Computed values

an isolated pair of neutral B and Cr atoms, lowest electronic state found, spin-unrestricted
functional: scalar-relativistic r2SCAN
expectation value of the S² operator with the atoms 0.35 Å apart: 0.75
expectation value of the S² operator with the atoms 0.4 Å apart: 0.75
expectation value of the S² operator with the atoms 0.45 Å apart: 0.75
expectation value of the S² operator with the atoms 0.5 Å apart: 0.75
expectation value of the S² operator with the atoms 0.6 Å apart: 3.75
expectation value of the S² operator with the atoms 0.7 Å apart: 3.76

isolated neutral K–Y atom pair, lowest-energy spin-unrestricted solution found
functional: scalar-relativistic r2SCAN
expectation value of the S² operator with the atoms 2 Å apart: 2.03
expectation value of the S² operator with the atoms 2.2 Å apart: 2.04
expectation value of the S² operator with the atoms 2.4 Å apart: 2.07
expectation value of the S² operator with the atoms 2.6 Å apart: 2.11
expectation value of the S² operator with the atoms 2.8 Å apart: 2.15
expectation value of the S² operator with the atoms 3 Å apart: 2.18

an isolated pair of neutral Ar and Kr atoms, lowest electronic state found, spin-unrestricted
functional: scalar-relativistic r2SCAN
expectation value of the S² operator with the atoms 3 Å apart: 0.00
expectation value of the S² operator with the atoms 3.25 Å apart: 0.00
expectation value of the S² operator with the atoms 3.5 Å apart: 0.00

isolated neutral Ne–V atom pair, lowest-energy spin-unrestricted solution found
functional: scalar-relativistic r2SCAN
expectation value of the S² operator with the atoms 0.9 Å apart: 0.76
expectation value of the S² operator with the atoms 1 Å apart: 0.76
expectation value of the S² operator with the atoms 1.1 Å apart: 3.79
expectation value of the S² operator with the atoms 1.2 Å apart: 3.80
expectation value of the S² operator with the atoms 1.3 Å apart: 8.75
expectation value of the S² operator with the atoms 1.4 Å apart: 8.75

isolated neutral Mo–Lu atom pair, lowest-energy spin-unrestricted solution found
functional: scalar-relativistic r2SCAN
expectation value of the S² operator with the atoms 0.8 Å apart: 0.75
expectation value of the S² operator with the atoms 0.9 Å apart: 0.75
expectation value of the S² operator with the atoms 1 Å apart: 0.75
expectation value of the S² operator with the atoms 1.1 Å apart: 0.75
expectation value of the S² operator with the atoms 1.2 Å apart: 0.76
expectation value of the S² operator with the atoms 1.3 Å apart: 0.75

isolated neutral N–Ba atom pair, lowest-energy spin-unrestricted solution found
functional: scalar-relativistic r2SCAN
expectation value of the S² operator with the atoms 1.1 Å apart: 0.75
expectation value of the S² operator with the atoms 1.2 Å apart: 0.75
expectation value of the S² operator with the atoms 1.3 Å apart: 0.75
expectation value of the S² operator with the atoms 1.4 Å apart: 0.75
expectation value of the S² operator with the atoms 1.5 Å apart: 0.75
expectation value of the S² operator with the atoms 1.6 Å apart: 0.75

isolated neutral Ru–Ba atom pair, lowest-energy spin-unrestricted solution found
functional: scalar-relativistic r2SCAN
expectation value of the S² operator with the atoms 0.8 Å apart: 2.01
expectation value of the S² operator with the atoms 0.9 Å apart: 0.66
expectation value of the S² operator with the atoms 1 Å apart: 0.00
expectation value of the S² operator with the atoms 1.1 Å apart: 0.00
expectation value of the S² operator with the atoms 1.2 Å apart: 0.00
expectation value of the S² operator with the atoms 1.3 Å apart: 0.00

isolated neutral N–Se atom pair, lowest-energy spin-unrestricted solution found
functional: scalar-relativistic r2SCAN
expectation value of the S² operator with the atoms 1.5 Å apart: 0.76

isolated neutral P–Rb atom pair, lowest-energy spin-unrestricted solution found
functional: scalar-relativistic r2SCAN
expectation value of the S² operator with the atoms 0.5 Å apart: 6.00
expectation value of the S² operator with the atoms 0.6 Å apart: 6.01
expectation value of the S² operator with the atoms 0.7 Å apart: 6.01
expectation value of the S² operator with the atoms 0.8 Å apart: 6.02
expectation value of the S² operator with the atoms 0.9 Å apart: 0.00
expectation value of the S² operator with the atoms 1 Å apart: 0.00

isolated neutral V–Lu atom pair, lowest-energy spin-unrestricted solution found
functional: scalar-relativistic r2SCAN
expectation value of the S² operator with the atoms 2.2 Å apart: 12.04

an isolated pair of neutral I and Cs atoms, lowest electronic state found, spin-unrestricted
functional: scalar-relativistic r2SCAN
expectation value of the S² operator with the atoms 0.8 Å apart: 6.01
expectation value of the S² operator with the atoms 0.9 Å apart: 2.68
expectation value of the S² operator with the atoms 1 Å apart: 2.00
expectation value of the S² operator with the atoms 1.1 Å apart: 2.00
expectation value of the S² operator with the atoms 1.2 Å apart: 2.00
expectation value of the S² operator with the atoms 1.3 Å apart: 2.01

isolated neutral He–Na atom pair, lowest-energy spin-unrestricted solution found
functional: scalar-relativistic r2SCAN
expectation value of the S² operator with the atoms 1.2 Å apart: 0.75
expectation value of the S² operator with the atoms 1.3 Å apart: 0.75
expectation value of the S² operator with the atoms 1.4 Å apart: 0.75
expectation value of the S² operator with the atoms 1.5 Å apart: 0.75
expectation value of the S² operator with the atoms 1.6 Å apart: 0.75
expectation value of the S² operator with the atoms 1.8 Å apart: 0.75

isolated neutral Hg–Pb atom pair, lowest-energy spin-unrestricted solution found
functional: scalar-relativistic r2SCAN
expectation value of the S² operator with the atoms 1 Å apart: 0.00
expectation value of the S² operator with the atoms 1.1 Å apart: 0.00
expectation value of the S² operator with the atoms 1.2 Å apart: 0.00
expectation value of the S² operator with the atoms 1.3 Å apart: 2.01
expectation value of the S² operator with the atoms 1.4 Å apart: 2.01
expectation value of the S² operator with the atoms 1.5 Å apart: 2.01

isolated neutral Ti–Hg atom pair, lowest-energy spin-unrestricted solution found
functional: scalar-relativistic r2SCAN
expectation value of the S² operator with the atoms 1.3 Å apart: 6.02
expectation value of the S² operator with the atoms 1.4 Å apart: 6.02
expectation value of the S² operator with the atoms 1.5 Å apart: 6.01
expectation value of the S² operator with the atoms 1.6 Å apart: 6.01
expectation value of the S² operator with the atoms 1.8 Å apart: 6.01
expectation value of the S² operator with the atoms 2 Å apart: 6.01

isolated neutral Cl–Cu atom pair, lowest-energy spin-unrestricted solution found
functional: scalar-relativistic r2SCAN
expectation value of the S² operator with the atoms 1.8 Å apart: 0.00

isolated neutral Ne–Cs atom pair, lowest-energy spin-unrestricted solution found
functional: scalar-relativistic r2SCAN
expectation value of the S² operator with the atoms 1.2 Å apart: 0.75
expectation value of the S² operator with the atoms 1.3 Å apart: 0.75
expectation value of the S² operator with the atoms 1.4 Å apart: 0.75
expectation value of the S² operator with the atoms 1.5 Å apart: 0.75
expectation value of the S² operator with the atoms 1.6 Å apart: 0.75
expectation value of the S² operator with the atoms 1.8 Å apart: 0.75